Simulation summary

According to SCAN, ordered AlP0.2Sb0.6As0.2 in Cm, No. 8 (remark: doubtful: it includes the strain energy of another functional's geometry) has a ΔHf of -0.36 eV per atom.